Calculated properties

hexagonal GST124 (space group R-3m) by r2SCAN+SOC (remark: The undoped crystal's own electrons and holes change the coefficient by 10 μV/K or more up to 10¹⁸ per cm³ at 300 K, up to 10¹⁹ at 600 K and up to 10²⁰ at 900 K, and the second set's often at heavier doping and lower temperature too. Those values hang on the gap, and on giving electrons and holes the same relaxation time. r2SCAN usually makes a gap too narrow. HSE06 gives these bands a gap of 0.21 eV) → intrinsic carrier concentration ni at T = 300 K 3.4e+17 per cm³, intrinsic carrier concentration ni at T = 600 K 4.7e+18 per cm³, intrinsic carrier concentration ni at T = 900 K 2.1e+19 per cm³
arsenopyrite-type iridium pernitride by HSE06+SOC → intrinsic carrier concentration ni at T = 600 K 5.1e+15 per cm³, intrinsic carrier concentration ni at T = 900 K 4.1e+17 per cm³
Ba3Sr2CaTe6 (space group C2/m) by HSE06+SOC → intrinsic carrier concentration ni at T = 900 K 2.9e+14 per cm³
zinc blende mercury sulfide by HSE06+SOC → intrinsic carrier concentration ni at T = 300 K 2.7e+15 per cm³, intrinsic carrier concentration ni at T = 600 K 3e+17 per cm³, intrinsic carrier concentration ni at T = 900 K 1.9e+18 per cm³
bismuth selenide (space group P2_1/m) by HSE06+SOC → intrinsic carrier concentration ni at T = 600 K 1.4e+17 per cm³, intrinsic carrier concentration ni at T = 900 K 2.5e+18 per cm³
Cd2OSe (space group I-42d) by r2SCAN+SOC (remark: The undoped crystal's own electrons and holes change the coefficient by 10 μV/K or more up to 10¹⁸ per cm³ at 300 K, up to 10¹⁹ at 600 K and up to 10²⁰ at 900 K, and the second set's often at heavier doping and lower temperature too. Those values, of which some even have their sign reversed, hang on the gap, and on giving electrons and holes the same relaxation time. r2SCAN usually makes a gap too narrow. HSE06 gives these bands a gap of 0.81 eV) → intrinsic carrier concentration ni at T = 300 K 2.5e+16 per cm³, intrinsic carrier concentration ni at T = 600 K 1.2e+18 per cm³, intrinsic carrier concentration ni at T = 900 K 6e+18 per cm³
LuCuS2 (space group P3m1) by r2SCAN+SOC → intrinsic carrier concentration ni at T = 900 K 1.1e+16 per cm³
monoclinic Cu2SiS3 by r2SCAN+SOC → intrinsic carrier concentration ni at T = 900 K 9.7e+15 per cm³
SnTa3S6 (space group P63/mcm) by r2SCAN+SOC (remark: The undoped crystal's own electrons and holes change the coefficient by 10 μV/K or more up to 10²¹ per cm³ at 300 K, up to 10²¹ at 600 K and up to 10²¹ at 900 K, and the second set's often at heavier doping and lower temperature too. Those values hang on the overlap, and on giving electrons and holes the same relaxation time. r2SCAN can close a real gap. HSE06 gives these bands no gap) → intrinsic carrier concentration ni at T = 300 K 2.9e+21 per cm³, intrinsic carrier concentration ni at T = 600 K 2.9e+21 per cm³, intrinsic carrier concentration ni at T = 900 K 2.9e+21 per cm³
Bi2MgTe4 (space group R-3m) by r2SCAN+SOC (remark: The undoped crystal's own electrons and holes change the coefficient by 10 μV/K or more up to 10¹⁸ per cm³ at 300 K, up to 10¹⁹ at 600 K and up to 10²⁰ at 900 K, and the second set's often at heavier doping and lower temperature too. Those values, of which some even have their sign reversed, hang on the gap, and on giving electrons and holes the same relaxation time. r2SCAN usually makes a gap too narrow. HSE06 gives these bands a gap of 0.16 eV) → intrinsic carrier concentration ni at T = 300 K 2.7e+17 per cm³, intrinsic carrier concentration ni at T = 600 K 3.5e+18 per cm³, intrinsic carrier concentration ni at T = 900 K 1.4e+19 per cm³
indium monosulfide (space group R-3m) by HSE06+SOC → intrinsic carrier concentration ni at T = 900 K 1.2e+15 per cm³
antimony selenide (space group R-3c) by r2SCAN+SOC (remark: The undoped crystal's own electrons and holes change the coefficient by 10 μV/K or more up to 10¹⁸ per cm³ at 300 K, up to 10¹⁹ at 600 K and up to 10²⁰ at 900 K, and the second set's often at heavier doping and lower temperature too. Those values, of which some even have their sign reversed, hang on the gap, and on giving electrons and holes the same relaxation time. r2SCAN usually makes a gap too narrow. HSE06 gives these bands a gap of 0.30 eV) → intrinsic carrier concentration ni at T = 300 K 1.5e+18 per cm³, intrinsic carrier concentration ni at T = 600 K 1.2e+19 per cm³, intrinsic carrier concentration ni at T = 900 K 3.3e+19 per cm³
In2GeS (space group I-42d) by HSE06+SOC → intrinsic carrier concentration ni at T = 600 K 2.2e+16 per cm³, intrinsic carrier concentration ni at T = 900 K 4.4e+17 per cm³
Ba3Ag2Zn2P4 (space group P-3m1) by r2SCAN+SOC (remark: The undoped crystal's own electrons and holes change the coefficient by 10 μV/K or more up to 10²⁰ per cm³ at 300 K, up to 10²⁰ at 600 K and up to 10²⁰ at 900 K, and the second set's often at heavier doping and lower temperature too. Those values, of which some even have their sign reversed, hang on the overlap, and on giving electrons and holes the same relaxation time. r2SCAN can close a real gap) → intrinsic carrier concentration ni at T = 300 K 3.4e+19 per cm³, intrinsic carrier concentration ni at T = 600 K 5.7e+19 per cm³, intrinsic carrier concentration ni at T = 900 K 9e+19 per cm³
Y3BiO6 (space group Cmc2_1) by r2SCAN+SOC → intrinsic carrier concentration ni at T = 900 K 3.1e+15 per cm³
SrAuScSe3 (space group P21/m) by r2SCAN+SOC (remark: The undoped crystal's own electrons and holes change the coefficient by 10 μV/K or more up to 10¹⁹ per cm³ at 300 K, up to 10²⁰ at 600 K and up to 10²⁰ at 900 K, and the second set's often at heavier doping and lower temperature too. Those values, of which some even have their sign reversed, hang on the gap, and on giving electrons and holes the same relaxation time. r2SCAN usually makes a gap too narrow. HSE06 gives these bands a gap of 0.50 eV) → intrinsic carrier concentration ni at T = 300 K 3.5e+18 per cm³, intrinsic carrier concentration ni at T = 600 K 2.1e+19 per cm³, intrinsic carrier concentration ni at T = 900 K 5.1e+19 per cm³
niobium trisulfide-I by HSE06+SOC → intrinsic carrier concentration ni at T = 600 K 7.6e+15 per cm³, intrinsic carrier concentration ni at T = 900 K 4.5e+17 per cm³
PtAsP (space group P2_13) by HSE06+SOC → intrinsic carrier concentration ni at T = 600 K 1.1e+15 per cm³, intrinsic carrier concentration ni at T = 900 K 1e+17 per cm³
Ag2CdSnSe2S2 (space group Fmm2) by r2SCAN+SOC (remark: The undoped crystal's own electrons and holes change the coefficient by 10 μV/K or more up to 10¹⁹ per cm³ at 600 K and up to 10²⁰ at 900 K, and the second set's often at heavier doping and lower temperature too. Those values, of which some even have their sign reversed, hang on the gap, and on giving electrons and holes the same relaxation time. r2SCAN usually makes a gap too narrow. HSE06 gives these bands a gap of 0.91 eV) → intrinsic carrier concentration ni at T = 300 K 6.3e+15 per cm³, intrinsic carrier concentration ni at T = 600 K 6e+17 per cm³, intrinsic carrier concentration ni at T = 900 K 3.9e+18 per cm³
Hg2BeTe3 (space group Cmc2_1) by HSE06+SOC → intrinsic carrier concentration ni at T = 600 K 7.6e+14 per cm³, intrinsic carrier concentration ni at T = 900 K 3.6e+16 per cm³
zinc phosphorus triselenide (space group R-3) by r2SCAN+SOC → intrinsic carrier concentration ni at T = 900 K 2.1e+15 per cm³
half-Heusler ScNiBi (space group F-43m) by HSE06+SOC → intrinsic carrier concentration ni at T = 300 K 1e+18 per cm³, intrinsic carrier concentration ni at T = 600 K 1.5e+19 per cm³, intrinsic carrier concentration ni at T = 900 K 4.8e+19 per cm³
Ba3As2P (space group P-62m) by HSE06+SOC → intrinsic carrier concentration ni at T = 600 K 7.6e+15 per cm³, intrinsic carrier concentration ni at T = 900 K 3.8e+17 per cm³
dicesium trisulfide (space group Cmc2_1) by r2SCAN+SOC (remark: The undoped crystal's own electrons and holes change the coefficient by 10 μV/K or more up to 10¹⁸ per cm³ at 900 K, and the second set's often at heavier doping and lower temperature too. Those values hang on the gap, and on giving electrons and holes the same relaxation time. r2SCAN usually makes a gap too narrow. HSE06 gives these bands a gap of 2.41 eV; The holes are so heavy that they may hop rather than move in bands, which the calculation assumes) → intrinsic carrier concentration ni at T = 900 K 1.4e+16 per cm³